Within PBEsol, a (112̄0) slab of La1 Mn1 O6 Sb1 (#149) (7.7 Å thick) is found to have a surface energy per unit area of 1.32 J m⁻².
Within PBEsol, the (100) surface of CaNiAsN (P4/nmm) (7.3 Å film) is found to have a surface energy per unit area of 1.20 J m⁻².
Within r2SCAN, the (11-20) surface of BaSbAsO6 (P312) (10.3 Å film) is found to have a surface energy per unit area of 0.91 J m⁻².
A (110) slab of N2 Ta1 W1 (#36) (12.2 Å thick) was studied in BEEF-vdW (remark: doubtful: it includes the strain energy of another functional's geometry), where its surface energy per unit area equals 2.14 J m⁻².